1. MgO in Fm-3m, B on Mg's site next to B on Mg's site, charge -1, spin 1/2, about C2v symmetry, nucleus: Mg with 6 O at 1.91 to 2.14 Å, 4.4 Å from the atom with the most spin, mean of 2 alike: PBEsol on HSE06 geometries (remark: the isotropic part lacks core polarization) isotropic hyperfine constant a(²⁵Mg) -6.68 MHz, axial component b of the ²⁵Mg hyperfine tensor (A<sub>∥</sub> = A<sub>iso</sub> + 2b) -0.43 MHz